DFT results

| Compound | Case | Functional | Remark | Transition-state energy relative to that on the clean surface, both referenced to the gas phase [eV] |
|---|---|---|---|---|
| the reaction Ru(chd)(CO)3* + O* → Ru(chd)(CO)2* + CO2* on Ru(10-15) precovered with 5.9 O per nm² | 1.69 nm² cell, chd: 1,3-cyclohexadiene | optB88-vdW//rev-vdW-DF2 | the same calculation in rev-vdW-DF2 missed its lab check on clean surfaces' barriers; the barrier may be far too high, as the path may not begin at the reactant's lowest pose; the layer rearranges into a higher form than its reference, and a lower one may exist; the search may have missed a lower arrangement of the layer; the clean surface was searched harder than the layer; it binds differently on the clean surface; the clean surface's cell may differ in width; the clean surface's value is doubtful | 2.55 |
| the reaction SiH3Cl* → SiH2Cl* + H* on Si-terminated tetragonal WSi2(112) precovered with 4.8 CH3 per nm² | 1.24 nm² cell | r2SCAN+rVV10//rev-vdW-DF2 | the same calculation in rev-vdW-DF2 missed its lab check on clean surfaces' barriers; the surface itself rearranges; the layer rearranges into a higher form than its reference, and a lower one may exist; the clean surface's value is doubtful; it binds differently on the clean surface | 1.21 |
| decomposition of surface-bound MoO2F2 to surface-bound MoOF2 and O on Mo(110) with 14.3 coadsorbed Zn atoms per nm² | 1.12 nm² cell | RPBE//rev-vdW-DF2 | the barrier may be too high, as the path starts above the reactants' lowest state; the clean surface was searched harder than the layer | 3.73 |
| the reaction Rh(C2H4)2(acac)* → Rh(C2H4)2* + acac* on Rh(111) precovered with 11.4 Al per nm² | 1.57 nm² cell, acac: acetylacetonate | rev-vdW-DF2 | this method missed its lab check on clean surfaces' barriers; the layer has a lower arrangement that the search missed; the surface itself rearranges; the search may have missed a lower arrangement of the layer; the clean surface's value is doubtful; it binds differently on the clean surface | -2.16 |
| Si3H8* → SiH3SiHSiH3* + H* step on Co/Si-terminated CoSi(100) carrying 2.6 preadsorbed acetylacetonate (acac) ligands per nm² | 1.56 nm² cell, acac: acetylacetonate | optB88-vdW//rev-vdW-DF2 | the same calculation in rev-vdW-DF2 missed its lab check on clean surfaces' barriers; the clean surface's cell may differ in width; the clean surface's value is doubtful | 1.70 |
| reaction Si2Cl6* → 2 SiCl3* on Si-terminated tetragonal MoSi2(112) precovered with 16.9 Si per nm² | 1.24 nm² cell | RPBE//rev-vdW-DF2 | the layer has a lower arrangement that the search missed; the surface itself rearranges; counts from the reactant's rearranged layer; a lower path, on which other bonds change too, may exist; the clean surface's value is doubtful; DFT didn't follow the whole path | 0.28 |
| the reaction SiH3Cl* → SiH2Cl* + H* on Si-terminated PtSi(011) (axes b < a < c) precovered with 3.8 CH3 per nm² | 1.58 nm² cell | RPBE//rev-vdW-DF2 | it binds differently on the clean surface | -0.16 |
| reaction Ti(N(CH3)2)2Cl2* → Ti(N(CH3)2)2Cl* + Cl* on Al-terminated γ-TiAl(110) precovered with 7.3 Cl per nm² | 1.37 nm² cell | rev-vdW-DF2 | this method missed its lab check on clean surfaces' barriers; the layer has a lower arrangement that the search missed; the saddle has no imaginary mode on a rigid slab; the surface itself rearranges; counts from the reactant's rearranged layer; the top may be too high, as its layer is in a higher form than the reactant's; the search may have missed a lower arrangement of the layer; may include a further rebuilding of the surface; the layer is metastable; it binds differently on the clean surface | 1.45 |